Computed values

formula  space group  case  theory  energy of the ⁴T2 crystal-field band of trivalent chromium [eV]  Cr³⁺ ⁴T1(F) band energy [eV]
spinel Ga2O4Zn  -  -  NEVPT2  2.30  3.34
orthorhombic Mo3O12Sc2  -  -  NEVPT2  1.906  2.90
F7OPSn  Pbca, No. 61  ion: Cr3+, site: Sn  NEVPT2  1.76  2.72